A neutral selenium vacancy defect (VSe) (next to 3 Ta) in MoS2Se2Ta (R3m) (24-atom cell) was studied in r²SCAN+D3(BJ), where its average outward breathing displacement of the defect's nearest neighbours equals 0.169 Å and its maximum host-atom displacement Δr_max equals 0.407 Å.

Within DFT-PBE, a neutral aluminum vacancy defect (VAl) in MoSi2-type AlAu2 (27-atom cell) is found to have an average outward breathing displacement of the defect's nearest neighbours of -0.061 Å and a maximum host-atom displacement Δr_max of 0.089 Å.

A neutral silver antisite on the gold site (AgAu) in AgAuO (Cmme) (24-atom cell) was studied in DFT-PBEsol, where its average outward breathing displacement of the defect's nearest neighbours equals 0.041 Å and its maximum host-atom displacement Δr_max equals 0.042 Å.

Within DFT-r2SCAN, a neutral W vacancy (next to 6 Si, 4 Ti and 2 W) in TiW2NbSi4 (Pmm2) (32-atom cell) is found to have an average outward breathing displacement of the defect's nearest neighbours of -0.040 Å and a maximum host-atom displacement Δr_max of 0.153 Å.

A neutral lithium vacancy defect (VLi) (next to 5 Li, 3 N and 1 O) in Li16N8Nb2O (R-3) (27-atom cell) was studied in DFT-PBE, where its average outward breathing displacement of the defect's nearest neighbours equals -0.107 Å and its maximum host-atom displacement Δr_max equals 0.411 Å.

A neutral tin antisite on the indium site (SnIn) in InKSn (F-43m) (24-atom cell) was studied in DFT-PBE, where its average outward breathing displacement of the defect's nearest neighbours equals 0.010 Å and its maximum host-atom displacement Δr_max equals 0.051 Å.

A neutral Mo-on-S antisite (next to 2 Mo and 1 W) in TaWMo2S8 (Pmm2) (24-atom cell) was studied in r²SCAN+rVV10, where its average outward breathing displacement of the defect's nearest neighbours equals -0.195 Å and its maximum host-atom displacement Δr_max equals 0.305 Å.

A neutral oxygen vacancy defect (VO) in CuO (P4_2/mmc) (32-atom cell) was studied in DFT-PBEsol, where its average outward breathing displacement of the defect's nearest neighbours equals -0.149 Å and its maximum host-atom displacement Δr_max equals 0.151 Å.

A neutral yttrium vacancy defect (VY) (next to 12 Al and 4 Y) in Al8LaY3 (P-4m2) (24-atom cell) was studied in DFT-PBE, where its average outward breathing displacement of the defect's nearest neighbours equals -0.010 Å and its maximum host-atom displacement Δr_max equals 0.247 Å.

Within DFT-r2SCAN, a neutral gallium vacancy defect (VGa) in AlGaMg3O6 (R3m) (44-atom cell) is found to have an average outward breathing displacement of the defect's nearest neighbours of 0.109 Å and a maximum host-atom displacement Δr_max of 0.365 Å.

A neutral Ge vacancy (site 4 of 15) in SnGe15 (P3m1) (48-atom cell) was studied in DFT-PBEsol, where its average outward breathing displacement of the defect's nearest neighbours equals -0.428 Å and its maximum host-atom displacement Δr_max equals 0.480 Å.

Within DFT-PBEsol, a neutral Ti vacancy (site 4 of 5) in Hf2Ti5IrSi8 (Pm) (32-atom cell) is found to have an average outward breathing displacement of the defect's nearest neighbours of -0.093 Å and a maximum host-atom displacement Δr_max of 0.179 Å.